{"compound": "trigonal VTa₂C₃ (vanadium tantalum carbide)", "space_group": "P3̄m1", "method": "r²SCAN", "V/N [Å³/atom]": 10}